{"compound": "AuGaBr4", "space_group": "C2/m", "system": "at 3 GPa", "method": "PBE+D3(BJ)", "cell parameter a [Å]": 12.35, "cell length b [Å]": 3.704, "c lattice constant [Å]": 7.008, "density [g/cc]": 6.519, "average first-shell bond length around the Br site [Å]": 2.549}
{"compound": "GaP", "space_group": "R-3m", "system": "at a pressure of 12 GPa", "method": "DFT-LDA", "cell parameter a [Å]": 3.654, "c lattice constant [Å]": 18.28, "density [g/cc]": 4.747, "nearest-neighbor distance averaged over all atoms [Å]": 2.199, "shortest center-to-vertex distance in the Ga coordination polyhedron [Å]": 2.262, "maximum first-shell bond length around gallium [Å]": 2.323, "experiment": "GaP (sphalerite, F-43m) at ambient pressure: density = 4131 kg/m³"}
{"compound": "PbTiCSn", "space_group": "P3m1", "system": "at 4 GPa", "method": "rev-vdW-DF2", "cell parameter a [Å]": 3.370, "c lattice constant [Å]": 24.77, "density [g/cc]": 7.887, "nearest-neighbor distance averaged over all atoms [Å]": 2.327, "shortest center-to-vertex distance in the Pb coordination polyhedron [Å]": 2.801, "maximum first-shell bond length around lead [Å]": 3.512}
{"compound": "ordered NbAs0.5P0.5", "space_group": "Cm", "system": "under uniaxial strain of -1% in the [100] direction", "method": "DFT (PBE)", "cell parameter a [Å]": 11.95, "cell length b [Å]": 3.409, "c lattice constant [Å]": 6.854, "density [g/cc]": 7.226, "nearest-neighbor distance averaged over all atoms [Å]": 2.557, "shortest center-to-vertex distance in the Nb coordination polyhedron [Å]": 2.522}
{"compound": "Hf2SnGeO8", "space_group": "Immm", "method": "DFT (PBE)", "cell parameter a [Å]": 6.313, "cell length b [Å]": 6.736, "c lattice constant [Å]": 6.789, "density [g/cc]": 7.780, "nearest-neighbor distance averaged over all atoms [Å]": 1.997, "shortest center-to-vertex distance in the Sn coordination polyhedron [Å]": 2.040}
{"compound": "LaLuAl2O6", "space_group": "R32", "method": "DFT (PBE)", "cell parameter a [Å]": 5.338, "c lattice constant [Å]": 12.96, "density [g/cc]": 7.228, "nearest-neighbor distance averaged over all atoms [Å]": 1.991}
{"compound": "BaCr2F10", "space_group": "Fmm2", "method": "PBE+U", "cell parameter a [Å]": 7.405, "cell length b [Å]": 10.90, "c lattice constant [Å]": 10.88}
{"compound": "PbH2", "space_group": "P42/mnm", "system": "at a pressure of 16 GPa", "method": "DFT (PBE)", "cell parameter a [Å]": 4.359, "c lattice constant [Å]": 3.780, "density [g/cc]": 9.674, "nearest-neighbor distance averaged over all atoms [Å]": 2.053, "average Pb-site bond length (6 nearest neighbors) [Å]": 2.119}
{"compound": "ordered Hf0.75Ti0.25O2", "space_group": "Pmm2", "method": "DFT (PBE)", "cell parameter a [Å]": 3.531, "cell length b [Å]": 7.133, "c lattice constant [Å]": 5.258, "density [g/cc]": 8.920, "nearest-neighbor distance averaged over all atoms [Å]": 1.997}
{"compound": "PbNbCSn", "space_group": "P3m1", "method": "DFT (PBE)", "cell parameter a [Å]": 3.407, "c lattice constant [Å]": 8.822, "density [g/cc]": 8.067, "nearest-neighbor distance averaged over all atoms [Å]": 2.326, "shortest center-to-vertex distance in the Nb coordination polyhedron [Å]": 1.948, "maximum first-shell bond length around niobium [Å]": 1.948}
{"compound": "ordered AlP0.2As0.8", "space_group": "I-4", "method": "DFT (PBEsol)", "cell parameter a [Å]": 8.914, "c lattice constant [Å]": 5.638, "density [g/cc]": 3.452, "nearest-neighbor distance averaged over all atoms [Å]": 2.417, "shortest center-to-vertex distance in the As coordination polyhedron [Å]": 2.454, "maximum first-shell bond length around arsenic [Å]": 2.460}
{"compound": "In3GaSe3S", "space_group": "P3m1", "system": "-1.6% (0001) biaxial strain", "method": "PBE+D3(BJ)", "cell parameter a [Å]": 3.856, "c lattice constant [Å]": 16.46, "density [g/cc]": 5.352, "nearest-neighbor distance averaged over all atoms [Å]": 2.567, "shortest center-to-vertex distance in the S coordination polyhedron [Å]": 2.529, "maximum first-shell bond length around sulfur [Å]": 2.529}